Calculated properties

beta-Ga$_{2}$O$_{3}$, tungsten at the gallium position (W$_\text{Ga}$), charge +1, spin 1, on the Ga site with 6 O at a mean 2.00 Å, about C1 symmetry, nucleus: Ga with 6 O at 1.92 to 2.08 Å, 3.1 Å from the atom with the most spin / DD-PBE0 on HSE06 geometries (remark: the isotropic part lacks core polarization) / Fermi contact term for ⁶⁹Ga 106 MHz / anisotropic part (A∥ − a$_{iso}$)/2 of the ⁶⁹Ga hyperfine interaction 1.76 MHz
wurtzite GaN, calcium-magnesium pair (Ca$_\text{Ga}$–Mg$_\text{Ga}$), charge 0, spin 1, about C1 symmetry, nucleus: Ga with 4 N at 1.92 to 1.95 Å, 1.93 Å from the atom with the most spin / PBEsol on HSE06 geometries (remark: the isotropic part lacks core polarization) / Fermi contact term for ⁶⁹Ga -37.9 MHz / anisotropic part (A∥ − a$_{iso}$)/2 of the ⁶⁹Ga hyperfine interaction 1.09 MHz